Computed values

## In-Ga-O in the amorphous phase (In:Ga at. ratio 1:1), In atom (neighbours O at 2.05, 2.15 and 2.30 Å; nearest metal Ga at 3.18 Å; 3.12 Å from the defect) with the most spin in its sphere at an O vacancy holding one H (charge 0; as H on metal; the missing O was bonded to 3 In and 1 Ga; nearest metals Ga at 2.1 Å, In at 2.5 Å, In at 2.7 Å, In at 3.2 Å and In at 3.2 Å)
LAK on r2SCAN geometries results
remark: a learned potential made the glass; this form is never the stable one in HSE06
s-projected atomic spin population (PAW sphere): 0.232 electrons
l = 1 projected spin population in the atom's PAW augmentation sphere: 0.109 electrons
d-projected spin population within the atomic PAW sphere: -0.009 electrons

## single Y adatom on diamond(111) with one H on each top C atom
GGA-PBEsol results
remark: the same calculation in r2SCAN+rVV10 missed its lab check on metal adatoms
energy of adsorption from the free atom (negative for stable adsorption): -0.168 eV

## dissociation of CH3OH* into CH3O* and H* on the Si-terminated HfSi(210) surface (lattice parameters b < c < a)
harmonic transition-state theory on optB88-vdW//rev-vdW-DF2 results
remark: the same calculation in rev-vdW-DF2 missed its lab check on barriers
log10 of the forward rate constant in s⁻¹ at 200 °C: 8.8
log10 of the forward rate constant in s⁻¹ at 300 °C: 9.5
log10 of the forward rate constant in s⁻¹ at 400 °C: 10.0
lg(k_rev/s⁻¹) at 300 °C, site-normalised, unit coverages: 2.2
log10 of the fraction of gas-phase collisions with the surface that lead to reaction at 300 °C: 0.0

## bare Si0.5Ge0.5(100), with buckled dimers (p(2×2)), C atom (in C6H18N3Sn; bonded to 3 H and N; one of 6 alike) of reacted Sn(NMe2)4 (split into C6H18N3Sn (on Ge and Si) and C2H6N (on Si)), coverage 0.82 per nm²
r2SCAN+rVV10 results
remark: one random arrangement of the alloy; other products may be lower
smallest bond length d(C–H): 1.09 Å
maximum bond distance r_max(C–H): 1.11 Å
d_C-N: 1.44 Å
vertical distance above the highest heavy atom of the adsorbate-free surface: 1.6 Å

## amorphous 1:1:2 indium-gallium-zinc oxide, O atom (bonded to 1 In, 1 Ga and 1 Zn; 3.22 Å from the defect) at an O vacancy (charge +2; the missing O was bonded to 1 Ga and 3 Zn; nearest metals Zn at 2.2 Å, Zn at 2.3 Å, Zn at 2.3 Å, Ga at 2.7 Å and Zn at 3.2 Å)
r²SCAN results
remark: such values missed their lab check; a learned potential made the glass
C_Q(¹⁷O): 3.62 MHz
EFG asymmetry parameter η: 0.60

## CoSi2 (space group #225), cleavage along a (111) plane doped with N at Si sites, fluorite-type structure, 2.05 N per nm² or 1 per 4 primitive cells of the plane, neutral cell, cut between atomic planes 1.53 Å apart, with Si outermost on both sides
r²SCAN results
remark: r2SCAN probably overstates the clean faces' magnetism
rigid decohesion energy at an opening of 0.25 Å: 0.425 J m-2
rigid decohesion energy at an opening of 0.45 Å: 1.021 J m-2
rigid decohesion energy at an opening of 0.65 Å: 1.618 J m-2
rigid decohesion energy at an opening of 0.9 Å: 2.232 J m-2
rigid decohesion energy at an opening of 1.4 Å: 2.949 J m-2
rigid decohesion energy at an opening of 2.2 Å: 3.289 J m-2

## In-Ga-O in the amorphous phase (In:Ga at. ratio 1:2), O atom (bonded to 2 In and 1 Ga; 2.95 Å from the defect) at interstitial H (charge +1; as a hydroxyl; nearest metals Ga at 2.3 Å, Ga at 2.4 Å, In at 2.8 Å, Ga at 3.0 Å and Ga at 3.0 Å)
r²SCAN results
remark: not checked against measurements; a learned potential made the glass; without the cell's charged background, about 0.2 eV higher per unit of positive charge; with the core hole its sign may differ
initial-state O 1s core-level shift (CLS) from the mean O binding energy in the defect-free film: 0.11 eV
defect-induced initial-state shift in the O 1s binding energy of the same atom: 0.24 eV

## decomposition of surface-bound Al(CH2CHCH2)(CH3)2 to surface-bound Al(CH2CHCH2)(CH3) and CH3 on aluminum-terminated Ni2Al3(10-11)
rev-vdW-DF2 results
remark: this method missed its lab check
energy barrier for the surface reaction from the adsorbed initial state: 0.34 eV
transition-state energy referenced to the vapour-phase reactant: -1.89 eV

## first intermediate in the aqueous cleavage of the Si-N bond of Si(NH2)(OH)2-NH2 (a cluster model of silicon nitride) by HO2⁻ (keeping its O-O bond), 3 further explicit waters, etchant at 1 mol/L, associative path; at this point: adduct
ωB97M-V/SMD//B3LYP-D4 results
Wiberg bond index of the Si–N bond to the leaving group: 0.71
IAO charge on the central Si atom: 1.78 e
IAO charge on the leaving N: -1.00 e

## amorphous-phase Ta2O5, reaction Ta-O + H2S → Ta-SH + H-O of one molecule with one Ta-O bond, at one 2.02 Å bond picked as typical, with the attacked Ta bonded to 6 O, and the leaving O to 2 Ta at an angle of 167° to the bond
PBE0-D3(BJ) on r2SCAN+rVV10 geometries results
remark: a learned potential made the glass
computed Eg (Γ point, unreacted cell without the molecule): 5.48 eV
computed cell bandgap at the Γ point with the molecule adjacent, prior to reaction: 5.12 eV

## bare (111)-oriented platinum surface, ordered monolayer of the sulfonic acid C12H26O3S (R-SO3H → RSO3* + ½ H2, R = dodecyl), 4.28 molecules per nm², 2 per cell
BEEF-vdW on rev-vdW-DF2 geometries results
remark: not checked against measurements
work function of the bare surface: 5.92 eV

## an O vacancy with added H near the interface of amorphous Hf0.5Zr0.5O2 on amorphous SiO2, 1.2 Å into the amorphous Hf0.5Zr0.5O2 from interface 1
r²SCAN results
remark: one site in one model; the passivant doesn't stay bonded at the defect; this method missed its lab check
d(O-H), q = +3: 0.973 Å
harmonic O-H stretch wavenumber, charge state +3: 3659 cm^-1
anharmonic oxygen-hydrogen stretching wavenumber, charge +3: 3490 cm^-1
harmonic ν̃(O–D) for defect charge +3: 2664 cm^-1
anharmonic O-D LVM wavenumber, q = +3: 2573 cm^-1

## Ir(111) with no preadsorbed species, band of the antisymmetric C-H stretch of CH2 bonded to C and Ir (one mode per cell) at the reacting site after the step Ru(EtCp)2 → C14H17Ru* + H* (Ru(EtCp)2 dissociates at a C-H bond of an ethyl's CH3), 1.0 nm² cell
r2SCAN+rVV10 results
remark: such values missed their lab check in r2SCAN+rVV10; the product may have lower forms
harmonic wavenumber: 3029 cm^-1
anharmonic wavenumber estimated from a Morse potential: 2888 cm^-1
ω_harm (D in place of H): 2245 cm^-1

## SnF4(001), reaction Sn* + 4 F* + 3 HNMe2(g) → Sn vacancy + SnF(NMe2)3(g) + 3 HF(g) at a top Sn atom (originally bonded to 6 F), 1.65 nm² cell
ωB97M-V//r2SCAN+rVV10 results
remark: r2SCAN+rVV10 missed its lab check on which materials etch
overall reaction energy, normalised to the number of atoms removed: 5.69 eV

## Pd(111) with 1.0 F/nm² on the terrace, etch step *PdF + *F → PdF2(g) (the Pd is an adatom, and takes F from the terrace), 1.05 nm² cell
RPBE//r2SCAN+rVV10 results
remark: not checked against measurements; its electronic state is in doubt; the open-shell product is less sure
energy of reaction with the products at infinite separation: 1.11 eV
product desorption energy: 1.93 eV

## diamond-cubic Ge (space group Fd-3m), As on Ge's site next to C on Ge's site, net spin 1 μB at charge 0 and 0 μB at charge -1
HISS + one-dimensional multiphonon theory with HSE06 coupling results
remark: the pair isn't bound at some charges; such values missed their lab check badly, and real capture can be far faster
electron capture cross-section σn at 300 K via direct multiphonon emission, defect charge q = 0 before capture: 1.5e-14 cm²

## diffusion of the interstitial F along the coincidence interface of Si-terminated CoSi2(111) with β-Si3N4(0001), matched at 4:1 surface cells, rotated by 0°, Si3N4 strained by -1.2% and -1.2%
RPBE results
remark: the same calculation in r2SCAN missed its lab check; an idealized interface; depends on the coverage, as the cell is narrow
[-101] migration barrier: 1.31 eV
[1-21] migration barrier: 1.31 eV

## HfZrO4 (space group #7), oxygen-site carbon complexed with hafnium-site tantalum (CO–TaHf), an ordered alloy, in its lowest form at each charge
HSE results
remark: not checked against measurements
algebraically smallest eigenvalue of Pij, the elastic dipole tensor, in the -3 charge state with EF at the valence-band edge (positive if the crystal expands): 6.1 eV
elastic dipole P_mid (intermediate eigenvalue, positive for outward expansion of the crystal), charge -3, EF = VBM: 12.7 eV
P_max(q = -3, EF = E_VBM), largest eigenvalue of the elastic dipole tensor (positive = expansion): 22.8 eV

## diamond cubic Si, gallium at a substitutional site complexed with a nickel interstitial defect (Ga_Si–Ni_i), in its lowest form at each charge
HSE results
hydrostatic strain-induced shift in formation energy for charge state q = 0 at ΔV/V = -1.5%: 97 meV
hydrostatic strain-induced shift in formation energy for charge state q = 0 at ΔV/V = +1.5%: -94 meV
formation energy relative to the unstrained crystal at -2% biaxial strain in the (001) plane, most stable orientation, defect charge 0: 108 meV
formation energy relative to the unstrained crystal at +2% biaxial strain in the (001) plane, most stable orientation, defect charge 0: -183 meV
E_form(ε = -1%) − E_form(ε = 0), uniaxial σ ∥ [110], q = 0, lowest-energy orientation: 2 meV
E_form(ε = +1%) − E_form(ε = 0), uniaxial σ ∥ [110], q = 0, lowest-energy orientation: -53 meV

## TiSi2 (space group #63), titanium-site iron (FeTi), rich limits set by the pure elements or spontaneous vacancies, ignoring other compounds
r²SCAN results
remark: not checked against measurements
defect formation energy of dissolved Fe, Ti-rich chemical potentials, bulk Fe reference: 2.55 eV
defect formation energy of dissolved Fe, Si-rich chemical potentials, bulk Fe reference: 1.14 eV

## Ge4Se3S (space group #2), germanium-site manganese (MnGe), an ordered alloy, on the 2i site with 1 S + 2 Se neighbours at a mean 2.53 Å
DD-RSH-CAM results
remark: this charge state isn't settled
r_min(Mn–S), charge state q = 0: 2.48 Å
Mn displacement from the ideal lattice site, charge state 0: 0.47 Å
r_min(Mn–S), charge state q = -1: 2.54 Å
Mn displacement from the ideal lattice site, charge state -1: 0.34 Å

## Ga2O3 with an amorphous structure, Ga atom (bonded to 6 O at 1.95 to 2.09 Å), defect-free, quenched sample 8
r²SCAN results
remark: such values missed their lab check; a learned potential made the glass
⁷¹Ga quadrupolar coupling constant C_Q: -7.2 MHz
EFG asymmetry parameter η: 0.87

## GaAlSb2 (space group #115), aluminum-site tungsten (WAl), an ordered alloy
r2SCAN+rVV10 with HSE06 band edges results
remark: such peaks were too low in GaN
peak emission energy Eem for hole capture at charge 0 (if radiative): 0.60 eV

## wet-etch step in which OH⁻ cleaves the Si-O bond of Si(OSiH3)2(OH)-OH, a cluster representing SiO2, in aqueous solution, 3 further explicit waters, etchant at 1 mol/L, associative path
ωB97M-V/SMD//B3LYP-D4 results
remark: this method missed its lab check
gas-phase ΔEel part of the activation Gibbs energy at 25 °C: 46.3 kJ mol⁻¹
continuum solvation contribution to ΔG‡ at 25 °C: 6.0 kJ mol⁻¹
ZPE contribution to ΔG‡ at 25 °C: -1.1 kJ mol⁻¹
ΔH‡_thermal (25 °C, excl. ZPE): -2.9 kJ mol⁻¹
−TΔ‡S (25 °C): 7.7 kJ mol⁻¹

## HCOOH(ad) on a Rh(211) slab preloaded with 1.7 acac ligands per nm², 1.78 nm² cell, acac: acetylacetonate
optB88-vdW//rev-vdW-DF2 results
remark: the same calculation in rev-vdW-DF2 missed its lab check on clean surfaces; the clean surface's cell may differ in width
E_ads − E_ads(clean surface), positive if weaker: 0.02 eV

## N dangling bond back-bonded to two Si with H added, near the interface of Si3N4 with the polar faces of Al0.25Ga0.75N, 3.3 Å into the amorphous Si3N4 from interface 1, the metal face, (0001), of Al0.25Ga0.75N against Si3N4
HSE results
remark: one site in one model; a lower structure may be missing; not checked against measurements
energy gained by binding H, relative to interstitial H 5.7 Å into a-Si3N4, for EF at the Al0.25Ga0.75N valence-band edge: 0.12 eV

## hydroxylated (101) face of α-cristobalite SiO2 with 4.9 OH nm⁻² present as single silanols, gain peak (mostly the O-H stretch of OH bonded to Hf and O) in the infrared difference spectrum (after less before, reacting groups only, field normal to the surface, 20 cm-1 line width) of the step O-HfCl3* + H2O2 → O-HfCl2(OOH)* + HCl (earlier: HfCl4 binds at O-H and loses Cl as HCl), 1.6 nm² cell
r2SCAN+rVV10 results
remark: not checked against measurements; the product may have lower forms
infrared intensity per cell of a single line as high as the gain peak: 49 km/mol

## the reaction MoCl4* → MoCl3* + Cl* on Si-terminated tetragonal MoSi2(112) precovered with 6.5 CH3 per nm², 1.24 nm² cell
RPBE//rev-vdW-DF2 results
remark: the surface itself rearranges; the layer rearranges into a higher form than its reference, and a lower one may exist; the layer has a lower arrangement that the search missed; may include a further rebuilding of the surface; the reactant is unbound in this method, so this means little
energy barrier for the surface reaction from the adsorbed initial state: 0.44 eV

## wurtzite AlN (space group #186), aluminum-site boron complexed with aluminum-site calcium (BAl–CaAl), charge 0, spin 1/2, about Cs symmetry, nucleus: B with 3 N at 1.44 to 1.54 Å, part of the defect, 2.84 Å from the atom with the most spin
HSE results
remark: in a test radical the isotropic part was over 25% off the all-electron value
¹¹B isotropic HFCC: 0.41 MHz
b(¹¹B) (A∥ = a + 2b): 0.58 MHz

## Mg3CdTe4 (space group #215), cadmium-site zirconium (ZrCd), an ordered alloy
DD-RSH-CAM results
remark: spin-orbit coupling matters here, and is left out; less sure for a partly filled d or f shell
trap level Et − Ev (2+/+): 1.20 eV
trap depth Ec − Et (2+/+): 2.15 eV
trap level Et − Ev (+/0): 2.18 eV
trap depth Ec − Et (+/0): 1.18 eV

## the gas-phase protolysis Ni(CH3O)Cl + CH3OH → Ni(CH3O)2 + HCl
collision-limit rate theory on CCSD(T)//ωB97X-D3(BJ) results
remark: the same calculation in ωB97M-V missed its lab check on rates; no saddle was found, and the real rate may be far lower; a large T1 diagnostic
upper bound on log10 k_HPL at 100 °C (k in cm³/molecule/s): -20.1
upper bound on log10 k_HPL at 200 °C (k in cm³/molecule/s): -18.1
upper bound on log10 k_HPL at 300 °C (k in cm³/molecule/s): -16.8
upper bound on log10 k_HPL at 400 °C (k in cm³/molecule/s): -15.9

## zinc-blende GaAs (space group #216), gallium-site magnesium complexed with a lithium interstitial defect (Mg_Ga–Li_i), charge 0, C2v symmetry, local vibrational mode: the 3rd highest of 6
r²SCAN results
harmonic wavenumber: 370 cm^-1
harmonic vibrational frequency (64-site supercell, single k-point): 371 cm^-1
vibrational frequency in the harmonic approximation with lithium-6 rather than lithium-7 in the defect centre: 396 cm^-1
vibrational frequency in the harmonic approximation with magnesium-26 rather than magnesium-24 in the defect center: 370 cm^-1